{"compound": "Al3Cu3Ru4", "space_group": "Cm", "system": "(001) plane strained biaxially by +0.8%", "method": "r2SCAN meta-GGA", "lattice constant a [Å]": 15.40, "lattice constant b [Å]": 2.913, "lattice constant c [Å]": 5.999, "density [g/cm³]": 8.533, "mean distance to the nearest neighbour [Å]": 2.556, "shortest distance from Ru to its first shell of neighbours [Å]": 2.556}
{"compound": "Pd5Eu", "space_group": "P6/mmm", "system": "(0001) plane strained biaxially by -0.5%", "method": "GGA-PBEsol", "lattice constant a [Å]": 5.260, "lattice constant c [Å]": 4.397, "density [g/cm³]": 10.78, "mean distance to the nearest neighbour [Å]": 2.712, "shortest distance from Pd to its first shell of neighbours [Å]": 2.630, "longest distance from Pd to its first shell of neighbours [Å]": 2.672}
{"compound": "Pd7Al", "space_group": "I4/mmm", "system": "-0.8% biaxial strain in the (001) plane", "method": "r2SCAN meta-GGA", "lattice constant a [Å]": 3.857, "lattice constant c [Å]": 15.78, "density [g/cm³]": 10.92, "mean distance to the nearest neighbour [Å]": 2.717, "shortest distance from Pd to its first shell of neighbours [Å]": 2.713, "longest distance from Pd to its first shell of neighbours [Å]": 2.815}
{"compound": "Al3PtY4", "space_group": "Pmm2", "method": "r2SCAN meta-GGA", "lattice constant a [Å]": 3.889, "lattice constant b [Å]": 4.399, "lattice constant c [Å]": 11.29, "density [g/cm³]": 5.428, "mean distance to the nearest neighbour [Å]": 2.871}